Simulation summary

ZrLiSi in P-6m2 was studied in DFT (PBEsol), where its elastic Debye temperature equals 542.8 K.